DFT results

According to r²SCAN, a single interstitial Ta atom in a-SiO2 (charge +1 e, most stable site in each amorphous cell, cell-averaged) (remark: this method missed its lab check; a learned potential made the glass) has a nearest-neighbor distance of Ta of 1.87 Å.